Calculated properties

With r²SCAN, we obtain for Ag3CuO2(10-11) surface (space group #166) (outermost layer half a plane of Ag, subsurface O, from the bulk band edges) an electron affinity of 5.25 eV.

Calculations on SrNdCuS3(100) surface (space group #62) (outermost layer S, subsurface Nd and S) with r²SCAN (remark: 4f levels left out) yield a filled surface-state position with respect to the VB maximum of 0.31 eV and a half the trace of the surface stress tensor (tensile positive) of -0.1 N/m.

With r2SCAN+rVV10, we obtain for a self-trapped hole polaron in chalcostibite CuSbS2 (remark: no self-trapped carrier was found) an energy gain of the trapped state over the delocalized state of 0.00 eV.

With r2SCAN with HSE06 band edges, we obtain for a Co substitutional on Li in α-Li3BO3 (atomic position 4e: 0.01, 0.23, 0.48) a charge-state transition level (−1/−2) referenced to the VBM of 6.64 eV and a charge-state transition level (−1/−2) under the CBM of 0.63 eV.